First-principles data

Within BEEF-vdW, the (110) face of Fe7Ga3 (C2/m, no. 12) (d_slab = 10.5 Å) (remark: doubtful: it includes the strain energy of another functional's geometry) is found to have an E_surf of 2.11 J/m^2.
Within HSE12s+SOC, the (010) surface of Sr2LuBiO6 (P21/c) (8.9 Å film) (remark: doubtful: it includes the strain energy of another functional's geometry) is found to have an E_surf of 1.23 J/m^2.
The (100) face of Fe2GePY (I4mm, no. 107) (d_slab = 7.7 Å) was studied in SevenNet-0 (machine-learned potential), where its E_surf equals 1.39 J/m^2.
Within HSE12, the (0001) face of Rh3Ru4 (P63/m, no. 176) (d_slab = 10.7 Å) (remark: doubtful: it includes the strain energy of another functional's geometry) is found to have an E_surf of 2.80 J/m^2.
Within r2SCAN+D3(BJ)-ATM, the (100) face of Ag3Cu (P4/nmm, no. 129) (d_slab = 8.5 Å) is found to have an E_surf of 1.42 J/m^2.
The (10-10) face of AsS2Y3 (P-3m1, no. 164) (d_slab = 3.4 Å) was studied in SOGGA (remark: doubtful: it includes the strain energy of another functional's geometry), where its E_surf equals 1.31 J/m^2.
Within PET-OMat-S (machine-learned potential), the (010) surface of MnIr2Ni6 (P-1) (8.5 Å film) (remark: not the ground state) is found to have an E_surf of 2.49 J/m^2.
The (100) face of Hf2RuSi2 (P4/mbm, no. 127) (d_slab = 18.8 Å) was studied in HSE06 (remark: doubtful: it includes the strain energy of another functional's geometry), where its E_surf equals 2.55 J/m^2.